DFT results

Formula; Symmetry; System; Functional; Work function [eV]
Ca₄PtZn₃(001) surface; #25; Ca termination above Pt; r²SCAN; 2.6
Gd₂Cu₂In(110) surface; #127; a half layer of Gd termination above 2 In; r²SCAN; 3.8
Dy₂CuGe₆(001) surface; #38; 2 Ge termination above Cu; r²SCAN; 5.3
Fe2VGa; Fm-3m; (111) surface, ending in half a plane of Fe over Ga; r²SCAN; 4.2
Cu₂InO₄(110) surface; #88; O termination above In; r²SCAN; 6.0
Zr₅TaN₆(131) surface; #12; Zr₅TaN₆ termination above Zr₅TaN₆; r²SCAN; 2.3
Sc₂Rh₄InAl(001) surface; #123; a half layer of ScIn termination above 2 Rh; r²SCAN; 3.5
YTa₆C₃S₆(001) surface; #12; a half layer of Y termination above 3 S; r²SCAN; 2.6
LuIr₃B₂(101̄0) surface; #191; B termination above 2 Ir; r²SCAN; 5.3
ZnVSF₅(010) surface; #2; F (out of 3 F) termination above S; r²SCAN; 5.8
L12 ScRh₃(111) surface; -; ScRh₃ termination above ScRh₃; r²SCAN; 4.3
TaFe₂(101̄0) surface; #194; a half layer of Fe termination above 2 Fe and Ta₂Fe; r²SCAN; 4.2
Y₆C₃S₂(001) surface; #12; 2 S termination above 3 Y; r²SCAN; 6.6
Ca2Pd3GaSi4; P-4m2; (112) surface, ending in PdSi over Ca2PdGaSi2; r²SCAN; 4.1
Zr₃RhPd₂Al₃(0001) surface; #189; Zr₃Rh termination above Pd₂Al₃; r²SCAN; 3.6
YPtGa(001) surface; #62; Y termination above Pt; r²SCAN; 3.2
CaNi2Al8; Pbam; (110) surface, ending in 3 Al over Al; r²SCAN; 4.2
Ba₉Sn₃N₂(101̄0) surface; #164; BaSn termination above 2 Ba; r²SCAN; 2.6
double perovskite La₂MgRhO₆(111) surface; -; 4 O termination above O; r²SCAN; 5.1
YScPd(101) surface; #62; YPd termination above Y; r²SCAN; 3.2
NiGe₂(100) surface; #64; Ni termination above 2 Ge; r²SCAN; 4.4
Fe₉Co₇(110) surface; #221; Fe₅Co₃ termination above Fe₄Co₄; r²SCAN; 4.9
ZrPtGe(001) surface; #62; Pt termination above Ge; r²SCAN; 4.5
Sr₄RhTaO₈(021) surface; #65; a half layer of Rh termination above O; r²SCAN; 3.9